Computed values

DFT-PBE gives YPt2Si2 (space group P4/nmm, #129) a total magnetic moment per atom of 0.00 μ_B/atom. DFT-r2SCAN gives CuBe2F6 (space group C2/m, #12) (remark: the magnetic order is undecided) a total magnetic moment per atom of 0.11 μ_B/atom. r²SCAN+U predicts that Y2Cr3O12 (space group R3, #146) has a total magnetic moment per atom of 0.00 μ_B/atom. DFT-PBE gives Ca4HfN4 (space group P-1, #2) a total magnetic moment per atom of 0.00 μ_B/atom. DFT-r2SCAN gives Co2NiPt (space group I-4, #82) a total magnetic moment per atom of 1.24 μ_B/atom. r²SCAN+rVV10 gives Sc2CCl2 (space group R-3m, #166) a total magnetic moment per atom of 0.00 μ_B/atom. r²SCAN+rVV10 predicts that VN2Cl2 (space group Immm) has a total magnetic moment per atom of 0.00 μ_B/atom. r²SCAN+rVV10 gives RbTiBr3 (space group P6_3/mmc, #194) a total magnetic moment per atom of 0.00 μ_B/atom.